DFT results

[r²SCAN+rVV10] Sr8RhZn2 intermetallic (space group C2/m): states at the Fermi level = 0.62 per eV per atom